DFT results

Ba₃Ru₄O₁₂ (Im3̄m) was studied in r2SCAN, where its enthalpy of formation equals -1.76 eV atom⁻¹.
Within r2SCAN+U+rVV10, rhombohedral BiFeO3 (R3c) is found to have an enthalpy of formation of -1.55 eV atom⁻¹.
MgZn2-type DyRe₂ was studied in r2SCAN, where its enthalpy of formation equals -0.26 eV atom⁻¹.
Within r2SCAN, In14O15 (Cm) is found to have an enthalpy of formation of -1.55 eV atom⁻¹.
Within HSE06, Cu₂AgSnP₇ (P2₁/m) is found to have an enthalpy of formation of -0.13 eV atom⁻¹.
Within r2SCAN+rVV10, KAl₂GeAs (P2₁/c) is found to have an enthalpy of formation of -0.45 eV atom⁻¹.
Zr₃C₂N (P3̄m1) was studied in r2SCAN, where its enthalpy of formation equals -1.37 eV atom⁻¹.
Within r2SCAN+U, HoCuO₃ (Cmc2₁) (no spin) is found to have an enthalpy of formation of -2.32 eV atom⁻¹.
ZnAlNOF6 (Pnma) was studied in HSE06+D3, where its enthalpy of formation equals -2.36 eV atom⁻¹.
SnPo (R3m) was studied in r2SCAN+rVV10, where its enthalpy of formation equals -0.15 eV atom⁻¹.
K5Cu3O4 (P21) was studied in r2SCAN+U, where its enthalpy of formation equals -1.17 eV atom⁻¹.
SrGe₂O₅ (P1̄) was studied in PBE0, where its enthalpy of formation equals -2.12 eV atom⁻¹.